Q: What does HSE06 give for TaNb2Al (P4/mmm)?
A: The energy of formation is -0.22 eV/atom.

Task: estimate the PET-MAD-S 1.6 (machine-learned potential) result for Hg2Tl4Cl3F (C222).
Answer: energy of formation -0.98 eV/atom

Q: What does r2SCAN give for CaCuGeSi2 (I4mm)?
A: The energy of formation is -0.25 eV/atom.

Task: estimate the r2SCAN result for Mg5S2SeTe2 (Cm).
Answer: energy of formation -1.35 eV/atom